Simulation summary

At the RPBE//rev-vdW-DF2 level, *CH2C(CH2)N → *CH2C(CH)N + *H on TaSi2(10-12) (Si-terminated) (remark: not checked against measurements) shows a ΔE of reaction with adsorbates at infinite separation of 0.31 eV.
At the rev-vdW-DF2 on r²SCAN+rVV10 geometries level, the reaction Si-N + HBr → Si-Br + H-N of one molecule with one Si-N bond in Si2N2O glass (one representative scissile bond of 1.75 Å making angles of 131° and 132° at N, first shells: 2 O and 2 N around the attacked Si, 3 Si around the leaving N) (remark: the same calculation in r2SCAN+rVV10 missed its lab check on reaction energies; a learned potential made the glass) shows an energy of the product minus that of the free molecule plus the empty glass of 1.77 eV.
At the ωB97M-V//r²SCAN+rVV10 level, the reaction O-H* + Ru(tmm)(CO)3 → O-Ru(CO)3(tmm·H)* (Ru(tmm)(CO)3 = tricarbonyl(trimethylenemethane)ruthenium) at a full inhibitor layer of butanoic acid (bound by nPrCOOH + OH* → C4H7O2* + H2O; 3.4 per nm²) on OH-terminated amorphous SiO2 (4.1 OH nm⁻²) (1.45 nm² surface unit cell) (remark: not checked against measurements; one patch of a glass that a learned potential made; the slab has a lower form) shows a reaction energy to the adsorbed products, relative to the separated reactants of 0.52 eV.
According to r²SCAN+rVV10, the reaction [C5H13O2Si]* + Ru(tmm)(CO)3 → [C5H13O2Si]Ru(tmm)(CO)2* + CO (Ru(tmm)(CO)3 = tricarbonyl(trimethylenemethane)ruthenium) at a full inhibitor layer of trimethoxy(propyl)silane (bound by Si(nPr)(OMe)3 + H* → SiC5H13O2* + CH4O; 2.0 per nm²), less one molecule per cell, on W native oxide, modeled as a-WO3 with 4.1 OH/nm² (1.46 nm² surface unit cell) (remark: not checked against measurements; one patch of a glass that a learned potential made) has a reaction energy to the adsorbed products, relative to the separated reactants of 0.80 eV and a ΔE, separated reactants → separated products of 1.03 eV.
At the r²SCAN+rVV10//rev-vdW-DF2 level, the reaction Al(C2H5)2(dmap)* → Al(C2H5)2* + dmap* on Al/Ni-terminated NiAl(110) (dmap: 1-dimethylamino-2-propoxide) (remark: this method puts whole depositions too far uphill) shows a ΔE of reaction with adsorbates at infinite separation of 0.46 eV.
At the rev-vdW-DF2//r²SCAN+rVV10 level, the reaction Ta(NMe2)5 → Ta(NMe2)4* + NMe2* (Ta(NMe2)5 = pentakis(dimethylamido)tantalum) on clean (0001) surface of ruthenium (1.01 nm² surface unit cell) (remark: not checked against measurements) shows a reaction energy to the adsorbed products, relative to the separated reactants of -2.60 eV.
At the rev-vdW-DF2 on r²SCAN+rVV10 geometries level, the reaction Si-H + HF → Si-F + H2 of one molecule with one Si-H bond in hydrogenated amorphous SiC with 42 atomic percent hydrogen (simulated as Si40C44H60) (local geometry of one 1.49 Å bond selected for an energetically low transition state: target Si 1.49 Å from its H and 1.86, 1.90 and 1.92 Å from its three C, outgoing H linked to 1 Si) (remark: the same calculation in r2SCAN+rVV10 missed its lab check on reaction energies; the glass is a bond-switching model) shows a reaction energy ΔE (from the isolated molecule and bare glass, byproduct released as gas, negative if favorable) of -1.34 eV.
At the rev-vdW-DF2//r²SCAN+rVV10 level, the etch step *RhF2 + *F → RhF3(g) (the Rh is an adatom, and takes F from the terrace) on Rh(111) bearing 4.0 terrace F per nm² (surface unit cell of 0.99 nm²) (remark: not checked against measurements; its electronic state is in doubt; r2SCAN+rVV10's magnetism here may be an artefact; the open-shell product is less sure) shows a reaction energy to the separated products of 3.60 eV, a desorption energy of the gaseous reaction product of 3.19 eV and a desorption energy of the gaseous product from its lowest adsorbed form found of 3.59 eV.
According to HSE06-D3(BJ)//r²SCAN+rVV10, the reaction O-H* + Ru(EtCp)2 → O-Ru(EtCp)* + EtCpH (Ru(EtCp)2 = bis(ethylcyclopentadienyl)ruthenium) at a full inhibitor layer of acetylacetone (enol) (bound by Hacac + OH* → C5H7O2* + H2O; 3.1 per nm²), less one molecule per cell, on OH-terminated amorphous Ta2O5 (4.7 OH nm⁻²) (1.27 nm² surface unit cell) (remark: not checked against measurements; one patch of a glass that a learned potential made; the slab has a lower form) has a reaction energy to the adsorbed products, relative to the separated reactants of 0.23 eV and a ΔE, separated reactants → separated products of 1.54 eV.
At the rev-vdW-DF2 level, the reaction Zn(dmap)* → Zn* + dmap* on Cu(111) (dmap: 1-dimethylamino-2-propoxide) (remark: this method puts whole depositions too far uphill) shows a ΔE of reaction with adsorbates at infinite separation of 0.31 eV.
According to r²SCAN+rVV10//rev-vdW-DF2, the surface reaction Al(CH3)2(ads) + MoOCl4(ads) → Al(CH3)2Cl(ads) + MoOCl3(ads) on Mo(321) (remark: this method puts whole depositions too far uphill) has a ΔE of reaction with adsorbates at infinite separation of -1.09 eV.
According to optB88-vdW//r²SCAN+rVV10, the reaction SiH2(NEt2)2 → SiH(NEt2)2* + H* (SiH2(NEt2)2 = bis(diethylamino)silane) at a full inhibitor layer of butanethiol (bound by BuSH → C4H9* + S* + ½ H2; 2.7 per nm²) on clean (110) surface of tungsten (1.48 nm² surface unit cell) (remark: not checked against measurements; the inhibitors move aside, over an unknown barrier) has a reaction energy to the adsorbed products, relative to the separated reactants of -0.96 eV.
At the rev-vdW-DF2 level, *SiClF → *SiF + *Cl on Mo3Si(110) (Si-terminated) (remark: not checked against measurements) shows a ΔE of reaction with adsorbates at infinite separation of 0.10 eV.
According to RPBE//rev-vdW-DF2, *Al(Me-amd)Cl → *Al(Me-amd) + *Cl on CoAl(110) (Al/Co termination) (Me-amd: N,N'-dimethylacetamidinate) (remark: this method puts whole depositions too far uphill) has a ΔE of reaction with adsorbates at infinite separation of -0.14 eV.
According to RPBE//r²SCAN+rVV10, the reaction InCp → C5H4In* + H* (by C-H scission, with the H going to the surface's N; InCp = (cyclopentadienyl)indium) on bare TiN(100) (1.16 nm² cell) (remark: not checked against measurements; its electronic state is in doubt) has a reaction energy to the adsorbed products, relative to the separated reactants of 1.44 eV.
At the optB88-vdW//rev-vdW-DF2 level, the dissociation of adsorbed PH3 into adsorbed PH2 and H on Mo/N-terminated β-Mo2N(001) (remark: not checked against measurements) shows a ΔE of reaction with adsorbates at infinite separation of -0.83 eV.